Calculated properties

[HSE06+D3] orthorhombic C2Cl4N3P (Cmcm), +1% biaxial strain in the (001) plane, other dimensions held (remark: doubtful): electron effective mass m* = 4.88 m0